{"formula": "La₆MgGa", "sg": "I4/mmm", "xc": "DFT (r2SCAN)", "remark": "metallic, and in good metals electrons carry most of the heat", "Pugh's ratio B/G": 1.78, "longitudinal speed of sound [km s⁻¹]": 3.08, "transverse elastic wave velocity vt [km s⁻¹]": 1.75, "mean acoustic wave velocity [km s⁻¹]": 1.94, "Debye temperature [K]": 179, "minimum lattice thermal conductivity [W/m-K]": 0.35}
{"formula": "ScPtAl₅", "sg": "P4/mmm", "xc": "DFT (r2SCAN)", "remark": "metallic, and in good metals electrons carry most of the heat", "Pugh's ratio B/G": 1.64, "longitudinal speed of sound [km s⁻¹]": 6.21, "transverse elastic wave velocity vt [km s⁻¹]": 3.60, "mean acoustic wave velocity [km s⁻¹]": 4.00, "Debye temperature [K]": 461, "minimum lattice thermal conductivity [W/m-K]": 1.1}
{"formula": "AgGeO(AsO4)", "sg": "C2/c", "xc": "DFT (r2SCAN)", "Pugh's ratio B/G": 2.96, "longitudinal speed of sound [km s⁻¹]": 5.65, "transverse elastic wave velocity vt [km s⁻¹]": 2.73, "mean acoustic wave velocity [km s⁻¹]": 3.06, "Debye temperature [K]": 404, "minimum lattice thermal conductivity [W/m-K]": 1.2}
{"formula": "ErZnSn2", "sg": "P4/nmm", "xc": "DFT (r2SCAN)", "remark": "metallic, and in good metals electrons carry most of the heat", "Pugh's ratio B/G": 2.02, "longitudinal speed of sound [km s⁻¹]": 3.66, "transverse elastic wave velocity vt [km s⁻¹]": 2.00, "mean acoustic wave velocity [km s⁻¹]": 2.23, "Debye temperature [K]": 234, "minimum lattice thermal conductivity [W/m-K]": 0.53}
{"formula": "Y₈MgC₄", "sg": "C2/m", "xc": "DFT (r2SCAN)", "remark": "metallic, and in good metals electrons carry most of the heat", "Pugh's ratio B/G": 2.03, "longitudinal speed of sound [km s⁻¹]": 5.01, "transverse elastic wave velocity vt [km s⁻¹]": 2.73, "mean acoustic wave velocity [km s⁻¹]": 3.05, "Debye temperature [K]": 320, "minimum lattice thermal conductivity [W/m-K]": 0.73}
{"formula": "CrTi₃Sb₂(PO₄)₆", "sg": "P1", "xc": "r²SCAN+U", "Pugh's ratio B/G": 0.98, "longitudinal speed of sound [km s⁻¹]": 5.66, "transverse elastic wave velocity vt [km s⁻¹]": 3.72, "mean acoustic wave velocity [km s⁻¹]": 4.07, "Debye temperature [K]": 515, "minimum lattice thermal conductivity [W/m-K]": 1.3}
{"formula": "CrN", "sg": "I4₁md", "xc": "DFT (r2SCAN)", "remark": "metallic, and in good metals electrons carry most of the heat", "Pugh's ratio B/G": 1.09, "longitudinal speed of sound [km s⁻¹]": 8.78, "transverse elastic wave velocity vt [km s⁻¹]": 5.64, "mean acoustic wave velocity [km s⁻¹]": 6.19, "Debye temperature [K]": 913, "minimum lattice thermal conductivity [W/m-K]": 2.7}
{"formula": "Ta₃Mo₂Au", "sg": "P4/mmm", "xc": "DFT (r2SCAN)", "remark": "metallic, and in good metals electrons carry most of the heat", "Pugh's ratio B/G": 3.56, "longitudinal speed of sound [km s⁻¹]": 4.51, "transverse elastic wave velocity vt [km s⁻¹]": 2.04, "mean acoustic wave velocity [km s⁻¹]": 2.30, "Debye temperature [K]": 266, "minimum lattice thermal conductivity [W/m-K]": 0.72}
{"formula": "ZnSnSbAs", "sg": "Cc", "xc": "r²SCAN+rVV10", "Pugh's ratio B/G": 1.84, "longitudinal speed of sound [km s⁻¹]": 4.16, "transverse elastic wave velocity vt [km s⁻¹]": 2.33, "mean acoustic wave velocity [km s⁻¹]": 2.60, "Debye temperature [K]": 255, "minimum lattice thermal conductivity [W/m-K]": 0.53}
{"formula": "SrAu3Ga4", "sg": "P4/mmm", "xc": "DFT (r2SCAN)", "remark": "metallic, and in good metals electrons carry most of the heat", "Pugh's ratio B/G": 3.62, "longitudinal speed of sound [km s⁻¹]": 3.35, "transverse elastic wave velocity vt [km s⁻¹]": 1.51, "mean acoustic wave velocity [km s⁻¹]": 1.70, "Debye temperature [K]": 184, "minimum lattice thermal conductivity [W/m-K]": 0.47}
{"formula": "Ba₂NiZrS₅", "sg": "Cmc2₁", "xc": "r²SCAN+rVV10", "Pugh's ratio B/G": 2.02, "longitudinal speed of sound [km s⁻¹]": 4.32, "transverse elastic wave velocity vt [km s⁻¹]": 2.36, "mean acoustic wave velocity [km s⁻¹]": 2.63, "Debye temperature [K]": 270, "minimum lattice thermal conductivity [W/m-K]": 0.60}
{"formula": "La₃Co₂(CN)₂N", "sg": "I4/mmm", "xc": "DFT (r2SCAN)", "remark": "metallic, and in good metals electrons carry most of the heat", "Pugh's ratio B/G": 1.97, "longitudinal speed of sound [km s⁻¹]": 6.19, "transverse elastic wave velocity vt [km s⁻¹]": 3.40, "mean acoustic wave velocity [km s⁻¹]": 3.79, "Debye temperature [K]": 475, "minimum lattice thermal conductivity [W/m-K]": 1.3}
{"formula": "Ba₂GeS₄", "sg": "Pnma", "xc": "r²SCAN+rVV10", "Pugh's ratio B/G": 2.69, "longitudinal speed of sound [km s⁻¹]": 3.71, "transverse elastic wave velocity vt [km s⁻¹]": 1.85, "mean acoustic wave velocity [km s⁻¹]": 2.07, "Debye temperature [K]": 206, "minimum lattice thermal conductivity [W/m-K]": 0.46}
{"formula": "Ti₅Co₄Zn", "sg": "P4/mmm", "xc": "DFT (r2SCAN)", "remark": "metallic, and in good metals electrons carry most of the heat", "Pugh's ratio B/G": 1.92, "longitudinal speed of sound [km s⁻¹]": 6.25, "transverse elastic wave velocity vt [km s⁻¹]": 3.47, "mean acoustic wave velocity [km s⁻¹]": 3.86, "Debye temperature [K]": 480, "minimum lattice thermal conductivity [W/m-K]": 1.3}
{"formula": "EuRh₂Si₂", "sg": "I4/mmm", "xc": "DFT (r2SCAN)", "remark": "metallic, and in good metals electrons carry most of the heat", "Pugh's ratio B/G": 1.42, "longitudinal speed of sound [km s⁻¹]": 5.44, "transverse elastic wave velocity vt [km s⁻¹]": 3.28, "mean acoustic wave velocity [km s⁻¹]": 3.62, "Debye temperature [K]": 419, "minimum lattice thermal conductivity [W/m-K]": 1.0}
{"formula": "YCo₃Zn₂", "sg": "P6/mmm", "xc": "DFT (r2SCAN)", "remark": "metallic, and in good metals electrons carry most of the heat", "Pugh's ratio B/G": 2.20, "longitudinal speed of sound [km s⁻¹]": 5.23, "transverse elastic wave velocity vt [km s⁻¹]": 2.78, "mean acoustic wave velocity [km s⁻¹]": 3.11, "Debye temperature [K]": 377, "minimum lattice thermal conductivity [W/m-K]": 1.0}
{"formula": "InGaSn2", "sg": "P4/mmm", "xc": "DFT (r2SCAN)", "remark": "metallic, and in good metals electrons carry most of the heat", "Pugh's ratio B/G": 5.99, "longitudinal speed of sound [km s⁻¹]": 2.87, "transverse elastic wave velocity vt [km s⁻¹]": 1.06, "mean acoustic wave velocity [km s⁻¹]": 1.20, "Debye temperature [K]": 123, "minimum lattice thermal conductivity [W/m-K]": 0.33}
{"formula": "NdIr₃B₂", "sg": "P6/mmm", "xc": "DFT (r2SCAN)", "remark": "metallic, and in good metals electrons carry most of the heat", "Pugh's ratio B/G": 2.38, "longitudinal speed of sound [km s⁻¹]": 5.10, "transverse elastic wave velocity vt [km s⁻¹]": 2.65, "mean acoustic wave velocity [km s⁻¹]": 2.96, "Debye temperature [K]": 369, "minimum lattice thermal conductivity [W/m-K]": 1.0}
{"formula": "Y₅Pd₄Al", "sg": "P4/mmm", "xc": "DFT (r2SCAN)", "remark": "metallic, and in good metals electrons carry most of the heat", "Pugh's ratio B/G": 2.55, "longitudinal speed of sound [km s⁻¹]": 4.45, "transverse elastic wave velocity vt [km s⁻¹]": 2.26, "mean acoustic wave velocity [km s⁻¹]": 2.53, "Debye temperature [K]": 269, "minimum lattice thermal conductivity [W/m-K]": 0.64}
{"formula": "Rh2CrGa", "sg": "I4/mmm", "xc": "DFT (r2SCAN)", "remark": "metallic, and in good metals electrons carry most of the heat", "Pugh's ratio B/G": 2.30, "longitudinal speed of sound [km s⁻¹]": 5.72, "transverse elastic wave velocity vt [km s⁻¹]": 3.00, "mean acoustic wave velocity [km s⁻¹]": 3.36, "Debye temperature [K]": 419, "minimum lattice thermal conductivity [W/m-K]": 1.1}
{"formula": "Ni₃Mn(PO₄)₄", "sg": "Pm", "xc": "r²SCAN+U", "Pugh's ratio B/G": 1.22, "longitudinal speed of sound [km s⁻¹]": 6.23, "transverse elastic wave velocity vt [km s⁻¹]": 3.90, "mean acoustic wave velocity [km s⁻¹]": 4.30, "Debye temperature [K]": 583, "minimum lattice thermal conductivity [W/m-K]": 1.6}
{"formula": "La2RhAu3Zn4", "sg": "P-4m2", "xc": "DFT (r2SCAN)", "remark": "metallic, and in good metals electrons carry most of the heat", "Pugh's ratio B/G": 5.44, "longitudinal speed of sound [km s⁻¹]": 3.47, "transverse elastic wave velocity vt [km s⁻¹]": 1.33, "mean acoustic wave velocity [km s⁻¹]": 1.51, "Debye temperature [K]": 166, "minimum lattice thermal conductivity [W/m-K]": 0.46}
{"formula": "Na₁₀Co₄O₉", "sg": "P-1", "xc": "r²SCAN+U", "Pugh's ratio B/G": 2.31, "longitudinal speed of sound [km s⁻¹]": 5.32, "transverse elastic wave velocity vt [km s⁻¹]": 2.79, "mean acoustic wave velocity [km s⁻¹]": 3.12, "Debye temperature [K]": 385, "minimum lattice thermal conductivity [W/m-K]": 1.0}
{"formula": "Mg₅Pd₆P", "sg": "Cmmm", "xc": "DFT (r2SCAN)", "remark": "metallic, and in good metals electrons carry most of the heat", "Pugh's ratio B/G": 4.23, "longitudinal speed of sound [km s⁻¹]": 4.47, "transverse elastic wave velocity vt [km s⁻¹]": 1.90, "mean acoustic wave velocity [km s⁻¹]": 2.14, "Debye temperature [K]": 257, "minimum lattice thermal conductivity [W/m-K]": 0.74}